Q: What does GGA-PBE give for a (100)-oriented surface of NiPdSi₂ [P2₁, no. 4] (13.4 Å film) (remark: doubtful: it includes the strain energy of another functional's geometry)?
A: The surface energy is 0.7 J/m2.

Task: estimate the MEAM (force field) result for a (100)-oriented surface of D022 Al₃Ti (9.6 Å film).
Answer: surface energy 1.5 J/m2

Task: estimate the MACE-MPA-0 (machine-learned potential) result for a (001)-oriented surface of HfOS [P2₁3, no. 198] (11.3 Å film).
Answer: surface energy 1.4 J/m2

Task: estimate the GGA-PBE result for a (010)-oriented surface of FeB-type ZrSi (5.7 Å film).
Answer: surface energy 1.8 J/m2